First-principles data

1. α-cristobalite SiO2(101) with 4.9 single silanols per nm², band of the Si-O stretch of OH bonded to Si (mixed with the bend of OH bonded to Si; motion of the slab's own bonds; 5 modes per cell) at the reacting site before the step O-H* + Hf(NEt2)4 → O-Hf(NEt2)3* + HNEt2, 1.6 nm² cell: r2SCAN+rVV10 (remark: such values missed their lab check in r2SCAN+rVV10) ω_harm (lowest mode of the band) 891 cm-1, ν̃_harm of the band's highest-wavenumber component 957 cm-1
2. bilayer of boron phosphide on WSSe (S-W-Se from the bottom) in AbA Ab stacking, stacking sequence read from the bottom up, capital letters denote anions, lattice-matched by strain: HSE06-D3(BJ) on r2SCAN+rVV10 geometries (remark: not checked against measurements; sensitive to the layer spacing, which this method didn't relax) energy difference from the AbA Bc stacking 72.37 meV per unit cell
3. gas-phase oxidative addition NbCp(CO)3 + CH3CH2I → Nb(C2H5)CpI(CO)3: PBE0-D3(BJ)//ωB97X-D3(BJ) (remark: the same calculation in ωB97M-V missed its lab check on transition metals' reaction enthalpies) reaction enthalpy ΔH_r (298 K) -149.5 kJ/mol
4. non-crystalline Ga-Zn oxide of metal composition Ga:Zn = 1:1, O atom (neighbours Ga at 1.91 Å (which has 4 O), Ga at 1.92 Å (4 O), Ga at 1.98 Å (4 O); 2.19 Å from the defect) at an O vacancy (charge +2; the missing O was bonded to 3 Ga; nearest metals Ga at 1.8 Å, Ga at 1.8 Å, Ga at 2.3 Å, Zn at 3.3 Å and Zn at 3.4 Å), 1 eV broadening applied, energy calibrant: measured ZnO peak: LAK with a full core hole on r2SCAN geometries (remark: not checked against measurements; a learned potential made the glass; includes a lasting rearrangement of the glass) X-ray absorption cross-section σ at O K-edge peak 1 of 2 1.30 Mb, O K-edge XAS peak cross-section (peak 2 of 2) 1.04 Mb
5. Hf2Si2O5N2 glass, one Ar atom, at one cell's bottleneck, in a ring of 2 Hf, 4 Si, 2 N and 4 O atoms, centred 1.83 Å from the nearest atom of the undisturbed glass, closest contact Ar to O 2.43 Å, at the transition state: r2SCAN+rVV10 (remark: a learned potential made the glass) Ar Bader charge 0.00 e, maximum host-atom displacement 0.67 angstrom, strain energy of the glass network 1.15 eV
6. cross-layer C_TeV_Te complex in suspended monolayer 2H-MoTe2: HSE (remark: not checked against measurements) formation energy when neutral (from graphite and solid Te) 3.83 eV
7. gas-phase dissociation Cr(CO)4(PMe3)⁺ → Cr(CO)4 + PMe3⁺: ωB97M-V//ωB97X-D3(BJ) (remark: not checked against measurements; far from the other functionals; the double hybrid and the other functionals disagree; a ground state's spin is unsure) dissociation energy (T = 0 K) 3.14 eV
8. pristine Mo(110) slab, band of the rock of CH3 bonded to Si (mixed with the rock of CH3 bonded to Mo and Si; the higher in wavenumber of 2 such; one mode per cell) at the reacting site after the step SiHMe3 → SiMe3* + H*, cell area 1.1 nm²: rev-vdW-DF2 (remark: not checked against measurements; the product may have lower forms) absolute IR intensity A per cell (E-field perpendicular to the surface) 0.0 km/mol
9. hydroxylated wurtzite ZnO(0001) surface with 5.6 OH per nm² in bridge sites, surface O atom (bonded to H and 2 Zn; donating an H bond to O; 0.2 Å above the adsorbate-free surface's top heavy atom) beside the adsorbed product of the step OH* + HCOOH → O2CH* + H2O, adsorbed at a surface density of 0.92 × 10¹⁴ per cm²: r2SCAN ΔSCF on r2SCAN+rVV10 geometries (remark: the slab has an unscreened polarization field; the slab's own field lowers the top's lines by roughly 0.2 eV against the substrate's; the product may have lower forms) BE(O 1s) relative to E_vac of the surface prior to adsorption (single-line experimental calibration) 533.91 eV, ΔE_B(O 1s) relative to the substrate line 0.64 eV, O 1s BE shift from the substrate line (initial-state part only) -0.38 eV
10. reaction Rh(C2H4)2(acac)* → Rh(CH3C(O)CHC(CH2)O)(C2H4)2* + H* on Rh(111) precovered with 1.3 acac per nm², 1.57 nm² cell, acac: acetylacetonate: rev-vdW-DF2 (remark: this method missed its lab check on clean surfaces' barriers) E_a from the adsorbed reactant 0.55 eV, change in transition-state energy from the clean surface, with both energies relative to the gas 0.26 eV
11. aqueous reaction Si(NH2)3-NHSi(OH)3 + HF + H3O⁺ (Si–N cleavage, silicon nitride cluster model), associative mechanism, 3 additional explicit waters, preformed etchant complex at 1 mol/L: ωB97M-V/C-PCM//B3LYP-D4 (remark: this method missed its lab check; probably overstates the barrier, as another protonated group would leave first; ωB97M-V's Si-N barriers are far below those from measured etch rates) Gibbs energy of activation at 25 °C taken as the largest increase from the reactants or any preceding minimum 68.0 kJ/mol, log10 of the per-bond transition state theory rate in s⁻¹ at 25 °C with 1 M preformed etchant complex 0.9
12. hydroxylated α-Al2O3(0001), with 15.3 bridging OH per nm², gain peak (mostly the O-H stretch of weakly hydrogen-bonded OH bonded to two Al) in the infrared difference spectrum (after less before, reacting groups only, field normal to the surface, 20 cm-1 line width) of the step O-H* + HfI4 → O-HfI3* + HI, 1.4 nm² cell: r2SCAN+rVV10 (remark: such values missed their lab check in r2SCAN+rVV10; the product may have lower forms) harmonic wavenumber 3752 cm-1
13. cubic nickel [Fm-3m, No. 225], freestanding 1.4-nm-thick (111)-oriented thin film, thickness of 7 atomic planes: r2SCAN on rescaled PBEsol geometries maximum atomic magnetic moment 0.81 Bohr magnetons, lowest signed atom-resolved magnetic moment (positive along the largest moment) 0.73 Bohr magnetons, signed sum of atomic magnetic moments in the 7-atom cell 5.42 Bohr magnetons
14. trigonal Pt2Al3 [P-3m1, No. 164], freestanding NW (wire axis ∥ [10-10], D = 0.65 nm), wire stoichiometry Al9Pt6, 15 atoms in the 1D unit cell: r²SCAN (remark: not checked against measurements; partly reconstructed from the ideal cut) energy per atom relative to the bulk crystal at 0 K 1.082 eV atom⁻¹, excess energy normalized by the nominal surface area at 0 K 1.76 J m-2
15. gaseous TaH2F2, name: difluorodihydridotantalum: binary-encounter-Bethe (BEB) theory on G0W0 levels//ωB97X-D3(BJ) (remark: not checked against measurements) maximum total electron ionization cross section σ_max 7.97 Å², electron kinetic energy at the ionisation cross-section peak (E_peak) 86 eV
16. cubic RuTi [Pm-3m, No. 221], interstitial Cl diffusion, HCl/H2 atmosphere at 1 bar per gas, treated as a dilute solid solution with no compound precipitation: PBEsol + harmonic transition-state theory on rescaled r2SCAN geometries and vibrations (remark: not checked against measurements) log10 permeability in atoms/(m·s) at 100 °C -76.5, log10 permeability in atoms/(m·s) at 400 °C -34.7, log10 permeability in atoms/(m·s) at 800 °C -15.3